Computed values

| Crystal | Space group | System | Theory | Remark | Result |
|---|---|---|---|---|---|
| dichromium boride | I4/mcm | O_B center, 12.5% O | HSE06 | - | density of states within about 0.4 eV of the Fermi level 0.475 states/eV per atom |
| Co17Sb | P-6m2 | far pair | r2SCAN | - | density of states within about 0.4 eV of the Fermi level 0.860 states/eV per atom; spin polarisation near the Fermi level -67.14 %; largest spin moment on one atom 1.918 μB; interaction energy of the pair (negative for attraction) 0.122 eV |
| Pt2CuIn | P4/mmm | - | WC | - | density of states within about 0.4 eV of the Fermi level 0.271 states/eV per atom |
| Y3GeTe2 | C2/m | I substituting for Te (site 1 of 3), 1 in 12 | HSEsol | - | density of states within about 0.4 eV of the Fermi level 0.291 states/eV per atom |
| GaSb | Fm-3m | - | PBEsol | - | density of states within about 0.4 eV of the Fermi level 0.525 states/eV per atom |
| Hf8InGaC4Te2 | Imm2 | - | r2SCAN | - | density of states within about 0.4 eV of the Fermi level 0.239 states/eV per atom; energy of mixing from Hf4GaC2Te and Hf4InC2Te in the P-6m2 structure 6.510 meV/atom |
| Ta2SnTe6 | C2/m | - | BEEF-vdW | - | density of states within about 0.4 eV of the Fermi level 0.536 states/eV per atom |
| Sr5Al6 | P-6m2 | neutral v_Sr center (5-fold site), 33-atom cell | r2SCAN | - | density of states within about 0.4 eV of the Fermi level 0.626 states/eV per atom |
| 6R-tantalum diselenide | - | Ba_Ta center (site 2 of 2), 1 in 8 | rVV10 | - | density of states within about 0.4 eV of the Fermi level 0.541 states/eV per atom |
| Y2SiSe | P4/mmm | neutral Y vacancy (next to 4 Se and 2 Si), 32-atom cell | r²SCAN+SOC | - | density of states within about 0.4 eV of the Fermi level 0.329 states/eV per atom |
| Ta2CrS6 | C2/m | neutral S vacancy (next to 1 Cr and 2 Ta), 36-atom cell | r²SCAN+rVV10 | doubtful: the cell isn't fully relaxed | density of states within about 0.4 eV of the Fermi level 0.245 states/eV per atom; spin polarisation near the Fermi level -31.52 %; net spin moment of the cell 10.28 μB; largest spin moment on one atom 2.748 μB |
| Mo6PtGa | Pm-3 | neutral Mo_Ga center, 32-atom cell | optB88-vdW | - | density of states within about 0.4 eV of the Fermi level 0.733 states/eV per atom |
| rutile ruthenium dioxide | - | Cd_Ru center, 12.5% Cd | PBEsol | doubtful: the average over energy may be far from the value at the Fermi level itself, and can even change the other way | density of states within about 0.4 eV of the Fermi level 0.605 states/eV per atom |
| Ca2Cu4AlGe3 | C222 | Co_Cu center (site 2 of 3), 1 in 12 | PBEsol | - | density of states within about 0.4 eV of the Fermi level 0.433 states/eV per atom; spin polarisation near the Fermi level -1.98 %; net spin moment of the cell 0.519 μB; largest spin moment on one atom 0.411 μB |
| CaMgSb | I4/mmm | - | TASK | - | density of states within about 0.4 eV of the Fermi level 0.109 states/eV per atom |
| LaRh2CoB | P4/mmm | - | vdW-DF-cx | - | density of states within about 0.4 eV of the Fermi level 0.619 states/eV per atom; spin polarisation near the Fermi level -45.83 %; largest spin moment on one atom 0.676 μB |